With DFT (r2SCAN), we obtain for B2 ScIr (Pm-3m) a mass per unit volume of 11.86 g cm⁻³ and a DOS at the Fermi level of 0.19 per eV per atom.
Calculations on V₂GeC MAX phase with DFT (r2SCAN) yield an electrical resistivity at 300 K of 29.2 μΩ·cm. Measurements on it find a resistivity of 36 μΩ cm (300 K).
Calculations on Tl2PtSiS4 (I4/mcm) with r2SCAN+rVV10 yield a ΔHf of -0.62 eV per atom.
Calculations on CaSr₃Si₂S₈ (P1, no. 1) with DD-r2SCANH with spin-orbit coupling yield a computed energy band gap of 4.85 eV.
Calculations on Zr₂Se₃ (C2/m, no. 12) with DFT (r2SCAN) yield a mean atomic volume of 23.2 A^3/atom.
With DFT (r2SCAN), we obtain for Ni₂Ca₃Ge₃ (Cmcm, no. 63) a net spin moment of 0.00 μB/atom.
Calculations on MoTi₄B₂ (P2/m, no. 10) with DFT (r2SCAN) yield a mass per unit volume of 5.60 g cm⁻³, a cohesive energy per atom of 5.75 eV per atom and a DOS at the Fermi level of 0.833 per eV per atom.
With DFT (r2SCAN), we obtain for CuYSi (P6̄m2, no. 187) a ΔHf of -0.71 eV per atom.